DFT results

Crystal; Space group; Method; Calculated minimum vertical band gap [eV]
AlAs5In4; I-4; hybrid DFT (HSE06); 0.850